rhombohedral Ba2SbBr [R-3m] by EV93 -> computed direct band gap 1.457 eV
VNO2F6 [C2/m] by HSE06+D3(BJ) -> computed direct band gap 5.065 eV
Sr2NiReO6 [I4/m] by PBEsol (remark: doubtful: two programs disagree under PBEsol) -> largest on-site spin moment 1.348 Bohr magnetons
tetragonal Pt6FeCr [P4/mmm], biaxially strained by +0.8% in the (110) plane by PBEsol -> magnetic moment 0.90 μB per atom
rhombohedral GaCr2N [R3m], NSP calculation by PBEsol -> a-axis lattice constant 2.827 Å, c 18.60 Å, crystal density 7.265 g/cm3, mean nearest-neighbour distance 2.102 Å [lab value: GaCr2N (hexagonal, P63/mmc): density 6.82 g/cm³ (calculated from lattice parameters)]
monoclinic SnCd2Se3S [Cm] by PBEsol -> average electron effective mass 0.14 m_e
cubic Co2TaMg [Fm-3m], in the MgTaRu2 lattice by PBEsol -> computed band gap 0.00 eV
tetragonal Co4YBaP4 [P4/mmm], under 3 GPa pressure by HSE06 -> average DOS within approximately ±0.2 eV of the Fermi level 0.275 states/eV per atom, Hill-averaged shear modulus GH 97.68 GPa, E_VRH 237.5 GPa, elastic stiffness c11 294.7 GPa, elastic stiffness c12 81.29 GPa, elastic stiffness c13 84.29 GPa
orthorhombic HfCrCN [Fdd2] by r2SCAN+rVV10 -> magnetic moment 0.68 μB per atom
CaRuO4 [I41/amd], -3% biaxial strain in the (001) plane by PBEsol (remark: doubtful) -> average electron effective mass 3.17 m_e
rhombohedral Al2Ti5C3 [R-3m], biaxially strained by -2% in the (11-20) plane by HSE06 -> computed band gap 0.00 eV
Sr2SnPtO6 [Fm-3m] by sX-LDA -> computed band gap 1.41 eV